Calculated properties

When the band of the antisymmetric deformation of CH3 bonded to N (12 modes per cell) at the reacting site after the step O-SiMe3* + Sn(NMe2)4 → O-Sn(NMe2)3* + SiMe3(NMe2) (earlier: SiMe3(NMe2) binds at O-H and loses NMe2 as HNMe2) on α-cristobalite SiO2(101) with 4.9 single silanols per nm² (1.6 nm² cell) is calculated with r2SCAN+rVV10 (remark: not checked against measurements; the product may have lower forms), the infrared intensity I⊥ (per cell, field perpendicular to the surface plane) is 29 km/mol.